According to GAM, NaAlH4 (Cmcm) (at the lattice parameters of NaGaH4) has a lowest optical phonon at the zone centre (negative if imaginary) of 53.15 cm⁻¹, a mean electronic relative permittivity of 2.591 and a long-wavelength refractive index (mean over directions) of 1.610. At the SevenNet-0 (machine-learned potential) level, L12 Ni3Pd shows a longitudinal speed of sound in a polycrystal of 5.121 km/s, a transverse speed of sound in a polycrystal of 2.386 km/s and an elastic Debye temperature of 348.8 K. According to MS0, SrCO3 (R3m) has a hole mass (harmonic mean over directions) of 1.960 m_e. At the HSE03 level, TiTaSb (I4/mmm) (+3.6% shear strain between [001] and [110]) shows a theoretical band gap of 0.00 eV. At the r²SCAN level, MoN (P6_3/mmc) ((10-10)-plane biaxial strain: +1.2%) shows a lattice constant c of 11.53 Å, a density of 8.995 g/cm³, a mean distance to the nearest neighbour of 2.159 Å, a shortest distance from Mo to its first shell of neighbours of 2.137 Å, a longest distance from Mo to its first shell of neighbours of 2.232 Å and a strain normal to the (10-10) plane of -0.763 %. In experiments on unstrained MoN (hexagonal), the density is 9.2 g/cm³ (298 K). According to r2SCAN+SOC, Ir2AuZn4 (Cmmm) has a density of states within about 0.2 eV of the Fermi level of 0.282 states/eV per atom. According to PET-MAD-S 1.6 (machine-learned potential), NaRa2O6Br (Fm-3m) has a longitudinal speed of sound in a polycrystal of 4.369 km/s, a transverse speed of sound in a polycrystal of 2.587 km/s and an elastic Debye temperature of 352.4 K. At the BEEF-vdW level, Pt3TeS5 (Cm) (+3% [010] uniaxial strain) (remark: doubtful: it relaxed to a cell whose proportions differ from the given one's by over 8%) shows an energy relative to the unstrained cell of 7.243 meV/atom and a uniaxial stress, positive in tension of 3.477 GPa. According to r2SCAN+rVV10, V6IrAu (Pm-3) has a volume of 13.7 Å³/atom. At the GGA-PBEsol level, TeO3 (R-3c) (+1.6% biaxial strain in the (10-10) plane) (remark: without LO-TO splitting) shows a highest zone-center phonon frequency of 769 cm-1. At the GGA-PBEsol level, Ti3MoRu4 (P4/mmm) shows a volume of 14.2 Å³/atom. At the optB86b-vdW level, ScZr2 (I4/mmm) (remark: without LO-TO splitting) shows a highest zone-center phonon frequency of 159 cm-1. According to HSE06+D3, Si2STeSe2 (Cm) has a theoretical band gap of 2.63 eV. According to HSEsol, BTaO4 (F-43m) has a bulk modulus of 149 GPa. According to GGA-PBEsol, CaMgZnAl (F-43m) (at 4.5 GPa) has a volume of 19.0 Å³/atom. According to HSE06, Cd5S2Te3 (Imm2) has a lattice constant a of 4.441 Å, a lattice constant b of 22.35 Å, a lattice constant c of 6.246 Å, a density of 5.404 g/cm³, a mean distance to the nearest neighbour of 2.664 Å and a mean distance from Cd to its 4 nearest neighbours of 2.728 Å. According to PET-OMAD-S (machine-learned potential), InAlP2 (Pmn2_1) has a mean lattice thermal conductivity at 300 K of 24.96 W/(m K) and a mean lattice thermal conductivity at 300 K with a single isotope of each element of 25.03 W/(m K). According to GGA-PBEsol, Sr3Ti2SnO9 (P-3m1) (-3.6% uniaxial strain along [11-20]) has an energy relative to the unstrained cell of 13.46 meV/atom and a uniaxial stress, positive in tension of -9.801 GPa. According to r2SCAN+SOC, BaSrMg4Ag6 (P6/mmm) has a formation energy of -0.19 eV/atom. At the PET-OMat-S (machine-learned potential) level, LaBrI2 (P2_1/m) shows a lowest optical phonon at the zone centre (negative if imaginary) of 49.64 cm⁻¹. At the GGA-PBEsol level, BeCdSeTe (Pmm2) (+1.5% [001] uniaxial strain) shows a lowest optical phonon at the zone centre (negative if imaginary) of 64.16 cm⁻¹. According to r2SCAN+D3(BJ), Ga2Al2Te3S3 (Cm) has a density of 4.598 g/cm³, a mean distance to the nearest neighbour of 2.393 Å, a lattice constant a of 20.32 Å, a lattice constant b of 3.871 Å, a lattice constant c of 6.178 Å and a β of the conventional cell of 91.70 °. At the GGA-PBEsol level, MgNiP (P-6m2) (remark: without LO-TO splitting) shows a highest zone-center phonon frequency of 412 cm-1. At the GGA-PBEsol level, Ti3Mo2 (R-3m) (-1% biaxial strain in the (0001) plane) shows a volume of 15.5 Å³/atom. At the PET-OMAD-S (machine-learned potential) level, LaAgCdP2 (P3m1) shows a volume of 21.5 Å³/atom. At the r²SCAN level, Sc4O (Pm-3m) shows a formation energy of -1.18 eV/atom. At the AM05 level, NbIr3 (P6_3/mmc) (remark: doubtful: it includes the strain energy of another functional's geometry) shows a formation energy of -0.62 eV/atom. At the GGA-PBEsol level, Ta3MoC4 (Pmmm) shows an elastic Debye temperature of 605.6 K. According to SevenNet-0 (machine-learned potential), NaBiZr2O6 (R3) has a formation energy of -2.59 eV/atom. At the r²SCAN level, Rb6Te2SeS (P3) (remark: without LO-TO splitting) shows a highest zone-center phonon frequency of 361 cm-1. According to HSE06, Pd2InSn (P4/mmm) (at the lattice parameters of Pd2InAl) (remark: doubtful) has a mean Fermi velocity of 10.61 10⁵ m/s. At the PET-OMAD-S (machine-learned potential) level, SrMgAl (P4/nmm) shows an elastic constant C44 of 20.93 GPa, a Poisson's ratio (Hill average) of 0.269, a longitudinal speed of sound in a polycrystal of 4.461 km/s, a transverse speed of sound in a polycrystal of 2.507 km/s and an elastic Debye temperature of 271.9 K.